DFT results

With optPBE-vdW, we obtain for K4AgCl5 (R-3m) (remark: without LO-TO splitting) a top zone-centre optical mode of 209 cm-1.
With HSE06, we obtain for antiperovskite Ti3AlC (uniaxial [110] strain of +2.25%) (remark: without LO-TO splitting) a top zone-centre optical mode of 725 cm-1.
Calculations on CsHO (Cmc2_1) (biaxial ε_∥ = +3%, (001) plane) with MACE-MPA-0 (machine-learned potential) (remark: without LO-TO splitting) yield a top zone-centre optical mode of 3618 cm-1.
With SevenNet-l3i5+D3(BJ) (machine-learned potential), we obtain for SrNbNO2 (I4cm) (+1% uniaxial strain along [110], other dimensions held) (remark: without LO-TO splitting) a top zone-centre optical mode of 888 cm-1.
With PBEsol+D4, we obtain for NiAs-type MgSe (P63/mmc) (remark: without LO-TO splitting) a top zone-centre optical mode of 376 cm-1.
Calculations on TiIr2In (I4/mmm) with PBEsol (remark: without LO-TO splitting) yield a top zone-centre optical mode of 248 cm-1.
With rev-vdW-DF2, we obtain for In2Ga2AsSb3 (P-4m2) (remark: doubtful: the cell isn't fully relaxed; without LO-TO splitting) a top zone-centre optical mode of 214 cm-1.
With PET-OMAD-S (machine-learned potential), we obtain for La2Pd2PBiO2 (P4mm) (2.5 GPa) (remark: without LO-TO splitting) a top zone-centre optical mode of 350 cm-1.